{"formula": "a-InGaZnO4", "case": "In atom (bonded to 5 O; to 6 O without the defect; 2.28 Å from the defect) at an O vacancy (charge 0; the missing O was bonded to 3 In and 1 Zn; nearest metals In at 1.7 Å, Zn at 1.7 Å, In at 2.3 Å, In at 2.6 Å and Ga at 3.6 Å)", "xc": "HSE06 on r²SCAN geometries", "remark": "such values missed their lab check, which had only other elements; a learned potential made the glass; the sign means little, as η is near 1", "C_Q (e²qQ/h) of ¹¹⁵In [MHz]": -209}